First-principles data

r2SCAN meta-GGA gives Lu(Hf)–N(O) in monoclinic HfO2 (remark: the host may rearrange around Lu_Hf–N_O(+4); N_O(+5) may not be converged) a pairing energy for (Lu(Hf)-N(O))⁺⁴ formed from Lu(Hf)⁻¹ + N(O)⁺⁵ (energy released on pairing) of 1.32 eV. HSE06 hybrid DFT predicts that F(O)–Ti(Ga) in beta-Ga2O3 has a pairing energy for (F(O)-Ti(Ga))⁺² formed from F(O)⁺¹ + Ti(Ga)⁺¹ (energy released on pairing) of -0.61 eV and a pairing energy for (F(O)-Ti(Ga))⁺¹ formed from F(O)⁺¹ + Ti(Ga)⁰ (energy released on pairing) of 0.05 eV. r2SCAN meta-GGA predicts that N on C's site next to O on C's site in 3C-SiC (F-43m) has a pairing energy for (N(C)-O(C))⁺³ formed from N(C)⁺¹ + O(C)⁺² (energy released on pairing) of -0.87 eV, a pairing energy for (N(C)-O(C))⁺² formed from N(C)⁺¹ + O(C)⁺¹ (energy released on pairing) of -0.50 eV and a pairing energy for (N(C)-O(C))⁺¹ formed from N(C)⁺¹ + O(C)⁰ (energy released on pairing) of -0.20 eV. HSE06 hybrid DFT predicts that V(Ga)–V(N) in wurtzite GaN has a pairing energy for (V(Ga)-V(N))⁺³ formed from V(Ga)⁺¹ + V(N)⁺² (energy released on pairing) of 1.91 eV, a pairing energy for (V(Ga)-V(N))⁺¹ formed from V(Ga)⁰ + V(N)⁺¹ (energy released on pairing) of 2.13 eV, a pairing energy for (V(Ga)-V(N))⁰ formed from V(Ga)⁻¹ + V(N)⁺¹ (energy released on pairing) of 2.32 eV, a pairing energy for (V(Ga)-V(N))⁻¹ formed from V(Ga)⁻² + V(N)⁺¹ (energy released on pairing) of 2.62 eV and a pairing energy for (V(Ga)-V(N))⁻² formed from V(Ga)⁻³ + V(N)⁺¹ (energy released on pairing) of 3.01 eV.